Simulation summary

| Compound | System | Theory | Remark | Result |
|---|---|---|---|---|
| amorphous gallium zinc oxide with an atomic Ga:Zn ratio of 1:1 | Zn atom (bonded to 4 O; 3.98 Å from the defect) at interstitial H (charge -1; as H on metal; nearest metals Zn at 1.7 Å, Zn at 1.9 Å, Ga at 2.4 Å, Ga at 3.2 Å and Zn at 3.3 Å) | DFT (r2SCAN) | such values missed their lab check; a learned potential made the glass; usually not the lowest form at this charge | quadrupole coupling C_Q of ⁶⁷Zn 5.3 MHz; field-gradient asymmetry η 0.65 |
| amorphous indium zinc oxide with an atomic In:Zn ratio of 1:1 | Zn atom (bonded to 5 O at 1.97 to 2.26 Å), non-defective cell, melt-quench realization 4 | HSE06 on r²SCAN geometries | such values missed their lab check; a learned potential made the glass | quadrupole coupling C_Q of ⁶⁷Zn 28.5 MHz |
| a-InGaZnO4 (cooling rate 3 K/ps) | Zn atom (neighbours O at 1.92, 1.93, 2.06 and 2.18 Å; nearest metal Zn at 2.86 Å; 2.28 Å from the defect) at an O vacancy (charge +2; the missing O was bonded to 1 In, 1 Ga and 2 Zn; nearest metals Zn at 2.1 Å, In at 2.2 Å, Zn at 2.3 Å, Ga at 2.6 Å and Ga at 3.6 Å) | HSE06 on r²SCAN geometries | such values missed their lab check; a learned potential made the glass; includes a lasting rearrangement of the glass; the sign means little, as η is near 1 | quadrupole coupling C_Q of ⁶⁷Zn -20.3 MHz; field-gradient asymmetry η 0.87 |
| a-InGaZnO (In:Ga:Zn = 2:1:3) | Zn atom (bonded to 4 O at 1.96 to 2.01 Å), non-defective cell, melt-quench realization 1 | DFT (r2SCAN) | such values missed their lab check; a learned potential made the glass | quadrupole coupling C_Q of ⁶⁷Zn -10.5 MHz; field-gradient asymmetry η 0.68 |
| amorphous indium zinc oxide with an atomic In:Zn ratio of 1:5 | Zn atom (bonded to 4 O at 1.92 to 2.02 Å), non-defective cell, melt-quench realization 2 | r²SCAN with semicore states | such values missed their lab check; a learned potential made the glass | quadrupole coupling C_Q of ⁶⁷Zn 14.6 MHz |
| amorphous indium zinc oxide with an atomic In:Zn ratio of 1:3 | Zn atom (bonded to 4 O; 3.22 Å from the defect) at an O vacancy (charge 0; the missing O was bonded to 1 In and 3 Zn; nearest metals Zn at 1.7 Å, In at 1.9 Å, Zn at 2.1 Å, Zn at 2.4 Å and Zn at 3.2 Å) | HSE06 on r²SCAN geometries | such values missed their lab check; a learned potential made the glass; it may ionize in a larger cell | quadrupole coupling C_Q of ⁶⁷Zn -21.5 MHz |
| amorphous gallium zinc oxide with an atomic Ga:Zn ratio of 1:2 | Zn atom (bonded to 4 O; 2.61 Å from the defect) at interstitial H (charge +1; as a hydroxyl; nearest metals Zn at 2.3 Å, Zn at 2.4 Å, Ga at 2.5 Å, Zn at 2.5 Å and Zn at 2.6 Å) | LAK on r²SCAN geometries | such values missed their lab check; a learned potential made the glass | quadrupole coupling C_Q of ⁶⁷Zn 16.8 MHz |
| amorphous gallium zinc oxide with an atomic Ga:Zn ratio of 2:1 | Zn atom (bonded to 4 O; 3.85 Å from the defect) at an O vacancy holding one H (charge -1; as H on metal; the missing O was bonded to 2 Ga and 2 Zn; nearest metals Ga at 1.1 Å, Ga at 1.7 Å, Zn at 2.5 Å, Ga at 3.2 Å and Zn at 3.4 Å) | HSE06 on r²SCAN geometries | such values missed their lab check; a learned potential made the glass; metals trap two of the electrons, and in HSE06 such forms are almost never as stable as charge +1; includes a lasting rearrangement of the glass | quadrupole coupling C_Q of ⁶⁷Zn 38.1 MHz |
| a-InGaZnO (In:Ga:Zn = 2:1:2) | Zn atom (bonded to 4 O at 1.91 to 2.00 Å), non-defective cell, melt-quench realization 1 | HSE06 on r²SCAN geometries | such values missed their lab check; a learned potential made the glass | quadrupole coupling C_Q of ⁶⁷Zn -18.8 MHz |
| a-InGaZnO (In:Ga:Zn = 5:1:6) | Zn atom (bonded to 5 O at 2.02 to 2.12 Å), non-defective cell, melt-quench realization 3 | DFT (r2SCAN) | such values missed their lab check; a learned potential made the glass | quadrupole coupling C_Q of ⁶⁷Zn 11.8 MHz; field-gradient asymmetry η 0.65 |
| a-InGaZnO (In:Ga:Zn = 4:2:3) | Zn atom (bonded to 4 O; 3.02 Å from the defect) at interstitial H (charge -1; as H on metal; nearest metals In at 1.8 Å, Zn at 1.8 Å, Ga at 2.8 Å, In at 2.9 Å and Zn at 3.0 Å) | LAK on r²SCAN geometries | such values missed their lab check; a learned potential made the glass; usually not the lowest form at this charge | quadrupole coupling C_Q of ⁶⁷Zn 33.6 MHz |
| amorphous In-Ga-Zn oxide (In:Ga:Zn = 1:3:6) | Zn atom (bonded to 4 O; 3.53 Å from the defect) at an O vacancy (charge +2; the missing O was bonded to 1 Ga and 2 Zn; nearest metals Ga at 1.8 Å, Zn at 2.6 Å, Zn at 3.0 Å, Zn at 3.3 Å and Zn at 3.5 Å) | DFT (r2SCAN) | such values missed their lab check; a learned potential made the glass; includes a lasting rearrangement of the glass | quadrupole coupling C_Q of ⁶⁷Zn 20.7 MHz; field-gradient asymmetry η 0.49 |
| amorphous In-Ga-Zn oxide (In:Ga:Zn = 2:1:1) | Zn atom (bonded to 4 O; 3.27 Å from the defect) at an O vacancy holding one H (charge -1; as H on metal; the missing O was bonded to 1 In and 2 Ga; nearest metals Ga at 1.9 Å, In at 2.0 Å, Ga at 2.7 Å, Zn at 3.1 Å and Zn at 3.3 Å) | LAK on r²SCAN geometries | such values missed their lab check; a learned potential made the glass; it may ionize in a larger cell; metals trap two of the electrons, and in HSE06 such forms are almost never as stable as charge +1 | quadrupole coupling C_Q of ⁶⁷Zn -30.5 MHz |
| amorphous In-Ga-Zn oxide (In:Ga:Zn = 1:1:4) | Zn atom (bonded to 4 O; 3.81 Å from the defect) at interstitial H (charge -1; as a hydroxyl; nearest metals Zn at 2.5 Å, In at 2.5 Å, Zn at 2.6 Å, Zn at 2.6 Å and In at 2.7 Å) | LAK on r²SCAN geometries | such values missed their lab check; a learned potential made the glass; it may ionize in a larger cell; metals trap two of the electrons, and in HSE06 such forms are almost never as stable as charge +1; includes a lasting rearrangement of the glass | quadrupole coupling C_Q of ⁶⁷Zn -25.4 MHz |
| amorphous Ga-Zn oxide (Ga:Zn = 1:5) | Zn atom (bonded to 3 O; to 4 O without the defect; 3.90 Å from the defect) at an O vacancy holding two H (charge 0; as two H on metals; the missing O was bonded to 2 Ga and 1 Zn; nearest metals Ga at 1.7 Å, Zn at 1.9 Å, Ga at 2.9 Å, Zn at 3.4 Å and Zn at 3.6 Å) | DFT (r2SCAN) | such values missed their lab check; a learned potential made the glass; includes a lasting rearrangement of the glass | quadrupole coupling C_Q of ⁶⁷Zn 47.2 MHz; field-gradient asymmetry η 0.67 |
| a-InGaZnO (In:Ga:Zn = 1:1:2) | Zn atom (bonded to 4 O; 3.53 Å from the defect) at an O vacancy holding one H (charge +1; as H on metal; the missing O was bonded to 1 In, 1 Ga and 2 Zn; nearest metals Zn at 2.0 Å, Zn at 2.0 Å, In at 2.2 Å, Ga at 2.5 Å and Zn at 3.4 Å) | HSE06 on r²SCAN geometries | such values missed their lab check; a learned potential made the glass | quadrupole coupling C_Q of ⁶⁷Zn 18.5 MHz |
| a-InGaZnO (In:Ga:Zn = 4:1:1) | Zn atom (bonded to 4 O at 1.93 to 2.14 Å), non-defective cell, melt-quench realization 1 | r²SCAN with semicore states | such values missed their lab check; a learned potential made the glass | quadrupole coupling C_Q of ⁶⁷Zn 25.0 MHz |
| a-InGaZnO (In:Ga:Zn = 1:3:2) | Zn atom (bonded to 4 O at 1.87 to 2.04 Å), non-defective cell, melt-quench realization 5 | DFT (r2SCAN) | such values missed their lab check; a learned potential made the glass | quadrupole coupling C_Q of ⁶⁷Zn 26.3 MHz; field-gradient asymmetry η 0.43 |
| a-InGaZnO (In:Ga:Zn = 2:2:1) | Zn atom (bonded to 4 O; 3.75 Å from the defect) at interstitial H (charge -1; as H on metal; nearest metals Ga at 1.7 Å, Zn at 1.7 Å, In at 3.0 Å, Ga at 3.0 Å and In at 3.2 Å) | DFT (r2SCAN) | such values missed their lab check; a learned potential made the glass; usually not the lowest form at this charge; includes a lasting rearrangement of the glass | quadrupole coupling C_Q of ⁶⁷Zn 15.8 MHz; field-gradient asymmetry η 0.53 |
| a-InGaZnO (In:Ga:Zn = 5:1:3) | Zn atom (bonded to 4 O and 1 H; to 4 O without the defect; 1.94 Å from the defect) at interstitial H (charge -1; as H on metal; nearest metals Zn at 1.7 Å, Zn at 1.8 Å, Zn at 1.9 Å, In at 3.3 Å and In at 3.3 Å) | HSE06 on r²SCAN geometries | such values missed their lab check; a learned potential made the glass; usually not the lowest form at this charge | quadrupole coupling C_Q of ⁶⁷Zn 12.7 MHz |